Calculated properties

Nb4BaO11 [P6322, #182]; GW (G₀W₀@r2SCAN); computed least direct gap 4.36 eV; quasiparticle weight at valence top 0.74; quasiparticle weight at conduction bottom 0.77; computed band gap with spin-orbit coupling 4.13 eV; computed least direct gap with spin-orbit coupling 4.32 eV
C5H16CrN2O4 [P-1, #2]; r2SCAN+rVV10; computed least direct gap 3.54 eV